First-principles data

Sc4PtNi2Ge in R-3m | GGA-PBEsol | elastic modulus C33: 198.1 GPa | elastic modulus C44: 40.59 GPa | Poisson's ratio (Hill): 0.345 | aggregate compressional wave velocity VP: 4.992 km/s | aggregate shear-wave velocity VS: 2.428 km/s | Debye temperature from elastic constants: 319.1 K
Ti3MoSi4 in Pm, -1.5% biaxial strain in the (001) plane | r²SCAN | mean density of states in a window of roughly ±0.2 eV centred on EF: 0.524 states/eV per atom | elastic strain energy: 7.050 meV atom⁻¹ | average in-plane normal stress (+ tensile, − compressive): -4.908 GPa
Na2CeN2 in P-3m1 | RPA@r2SCAN | formation energy: -0.7 eV/atom
LaY2Lu3O9 in Cm | MACE-MPA-0 (machine-learned potential) | atomic volume: 14 Å³/atom
Pd6IrPt in P4/mmm | HSE (remark: doubtful: it includes the strain energy of another functional's geometry) | formation energy: 0.0 eV/atom
CeYLi4In2 in P4/mmm | GGA-PBEsol | spin polarization near EF: 80.03 %
LaNiAl in C2/m, +3.38% shear strain between [010] and [100] | SOGGA | mean density of states in a window of roughly ±0.2 eV centred on EF: 0.519 states/eV per atom
Ag2NiAu9 in C2/m | mBEEF | calculated band gap: 0.0 eV